a 6-atom Ta cluster on bare TiN(100), lowest form found, unreacted with the surface by RPBE (remark: the same calculation in r2SCAN+rVV10 missed its lab check; a larger cell may hold a lower, longer shape) => E_b = [n E_adatom/slab − E_cluster/slab − (n − 1) E_slab]/n 2.29 eV, energy per atom relative to the bulk metal 1.77 eV, E_bind per atom, free-atom reference (positive = stable) 5.71 eV, binding energy relative to separate adsorbed clusters of 4 and 2 atoms (positive if bound) 2.61 eV, binding energy relative to separate adsorbed clusters of 3 and 3 atoms (positive if bound) 4.22 eV
Cu_6 on clean Si(100)-p(2×2) with buckled dimers, lowest-energy structure found, unreacted with the surface by r2SCAN+rVV10 (remark: this method missed its lab check) => E_b = [n E_adatom/slab − E_cluster/slab − (n − 1) E_slab]/n 0.28 eV, energy per atom relative to the bulk metal 0.42 eV, E_bind per atom, free-atom reference (positive = stable) 3.72 eV, binding energy relative to separate adsorbed clusters of 4 and 2 atoms (positive if bound) 0.38 eV, binding energy relative to separate adsorbed clusters of 3 and 3 atoms (positive if bound) 0.43 eV
4-atom cluster of antimony on an α-cristobalite SiO2(101) slab terminated with 4.9 single silanols nm⁻², lowest-energy structure found, unreacted with the surface by r2SCAN+rVV10 (remark: this method missed its lab check) => E_b = [n E_adatom/slab − E_cluster/slab − (n − 1) E_slab]/n 2.20 eV, energy required to detach a single atom from the cluster onto the bare surface as an isolated adatom 3.66 eV, E_bind per atom, free-atom reference (positive = stable) 2.39 eV, binding energy relative to separate adsorbed clusters of 2 and 2 atoms (positive if bound) 3.13 eV
3-atom silver nucleus on clean θ-TaN(0001) (Ta-terminated), lowest-energy structure found, unreacted with the surface by r2SCAN+rVV10 (remark: this method missed its lab check; the program warned about an electronic state; the slab's magnetism may be an artefact; a cluster changed between flat and heaped in this method; the heaped form may be barely stable, or a saddle) => E_b = [n E_adatom/slab − E_cluster/slab − (n − 1) E_slab]/n 0.01 eV, energy required to detach a single atom from the cluster onto the bare surface as an isolated adatom 0.05 eV, energy per atom relative to the bulk metal -0.32 eV, E_bind per atom, free-atom reference (positive = stable) 3.49 eV